Calculated properties

r2SCAN meta-GGA predicts that H_O in a-InGaZnO4 (cooling rate 270 K/ps) (charge +1, with H bonded to Zn at 1.80 Å, Ga at 1.84 Å, In at 2.13 Å, and 2.54 Å from the nearest O) (remark: a learned potential made the glass; this method's wavenumbers just missed their lab check) has a wavenumber of the stiffest harmonic H mode of 1205 cm^-1 and a Bader net charge on hydrogen of -0.49 e.